Computed values

- MgCdTe2 [P-4m2]: r2SCAN+SOC computed band gap 1.73 eV
- tetragonal Ta-Mn-Co compound Ta₅Mn₄Co [P4/mmm]: HSE06 hybrid DFT computed band gap 0.00 eV
- orthorhombic CuYSrS₂Se [Cmcm]: SCAN computed band gap 1.51 eV
- Sr3WO6 [Fm-3m], at 3 GPa: B3LYP computed band gap 4.59 eV
- tetragonal Rb₂TeO₂F₄ [I4/m], -2.25% strain along [100], no Poisson relaxation: HSE06 hybrid DFT computed band gap 5.40 eV
- tetragonal Sn₈CdTlZn₆Ba₄ [I-42m]: r2SCAN+SOC computed band gap 0.00 eV
- monoclinic Zn₄Cd₂Mg₆Te₃Se₉ [Pm], constrained to the Mg₆Cd₂Zn₄Te₃S₉ lattice: PBE0 computed band gap 1.91 eV
- beta-As₂Te₃ [R-3m], uniaxial strain ε = +2.4% along [0001]: HSE06+D3 computed band gap 0.50 eV; vs lab value: unstrained As2Te3 (amorphous): optical gap 0.87 eV
- hexagonal Pu-Al compound PuAl₂ [P6/mmm]: WC (remark: not the ground state) computed band gap 0.00 eV; vs lab value: PuAl2 (MgCu2 type, Fd-3m): band gap 0 eV (metallic, no gap)
- SbSe2 [C2/m]: r2SCAN+D3(BJ) computed band gap 0.89 eV
- rhombohedral AlBiO₃ [R3c], +1% (11-20) biaxial strain, out-of-plane dimension fixed: DFT (PBEsol) computed band gap 2.79 eV
- hexagonal Ni₂Ge (nickel germanide) [P6₃/mmc], uniaxial strain ε = +1.6% along [11-20]: HSE06 hybrid DFT computed band gap 0.00 eV
- tetragonal ScSbTe [P4/nmm]: HSE06 hybrid DFT computed band gap 0.00 eV
- hexagonal Li₃Sb, +1.2% biaxial strain parallel to (0001): PBE0@PBE computed band gap 1.59 eV; vs lab value: Li3Sb (hexagonal, P63/mmc): band gap 1.0 eV (n-type)
- tetragonal Hf-Pd compound Hf₃Pd₅ [P4/mmm]: r2SCAN meta-GGA computed band gap 0.00 eV
- triclinic Ga₃Al₅P₄As₄ [P1], uniaxial strain ε = -4.5% along [100]: HSE06 hybrid DFT computed band gap 0.00 eV